Calculated properties

compound; case; theory; remark; lower-limit uptake-rate ratio of bare silicon to SiO2 at 400 °C (log10 scale); lower-limit uptake-rate ratio of bare silicon to SiO2 at 500 °C (log10 scale); lower-limit uptake-rate ratio of bare silicon to SiO2 at 600 °C (log10 scale); upper bound on log10 of the ratio of the uptake rate on bare Si to that on SiO2 at 400 °C; upper bound on log10 of the ratio of the uptake rate on bare Si to that on SiO2 at 500 °C; upper bound on log10 of the ratio of the uptake rate on bare Si to that on SiO2 at 600 °C
bare Si(100), with buckled dimers (p(2×2)) versus amorphous SiO2 with 4.1 OH per nm²; initial uptake of (tert-butyl)phosphine with no inhibitor, precursor at 10 Pa; transition-state theory on rev-vdW-DF2//r2SCAN+rVV10 (no better than guessing on published processes); "this method missed its lab check on sticking probabilities; first steps on ideal surfaces, not a film's selectivity; one patch of a glass that a learned potential made; the limits are for a further step that takes 1 s or no time; the slab has a lower form; this approach missed its lab check on selectivity; uptake on SiO2 may be too low; uptake on bare Si may be too low"; 14.7; 12.5; 11.2; 19.7; 17.8; 16.3